compound  symmetry  case  functional  remark  result
amorphous 2:1:2 indium-gallium-zinc oxide  -  O atom (bonded to 1 In, 1 Ga and 1 Zn; to 2 In, 1 Ga and 1 Zn without the defect; 3.19 Å from the defect) at an O vacancy (charge +2; the missing O was bonded to 2 In and 1 Zn; nearest metals In at 2.2 Å, In at 2.3 Å, Zn at 2.5 Å, Zn at 2.9 Å and Ga at 3.5 Å)  HSE06 on r2SCAN geometries  such values missed their lab check; a learned potential made the glass  ¹⁷O quadrupolar coupling constant C_Q 4.59 MHz
GaAs  F-43m  Ge on Ga's site at the Ga core of the 30° Shockley partial, Burgers vector 1/6⟨112⟩, line along ⟨110⟩, glide plane (111), core structure: glide set, with its core atoms paired along the line, one defect per 16.0 Å of line  DFT-r2SCAN  this method missed its lab check in Si; includes the potential of a charged line, which depends on the cell  Eb to the dislocation (q = +1, Eb > 0 attractive) 0.76 eV